Simulation summary

(010) monoclinic HfO2 surface in #14, 10.4 Å film | HSE06@PBE | computed band gap 3.32 eV; vs lab value: bulk HfO2 (monoclinic, P21/c): band gap = 5.7 eV
ordered MgS0.5Te0.5 in #156, neutral Mg vacancy (VMg) (next to 1 S and 3 Te), 36-atom cell | r2SCAN (remark: doubtful) | net spin moment of the cell 0.222 μB | largest spin moment on one atom 0.038 μB